DFT results

zinc-blende InP (F-43m), N on P's site next to a vacancy of P, charge +1, C1 symmetry by PBEsol at r²SCAN's lattice (remark: the structure may be metastable in r2SCAN) → length of the shortest N–In bond at the defect center in a supercell of 64 lattice sites with single-k-point sampling 2.165 Å